* Σ11 (332)[1-10] symmetric tilt grain boundary in CsCl-type RuAl: RPBE (remark: not checked against measurements) excess energy of the grain boundary per unit area 1.144 J/m²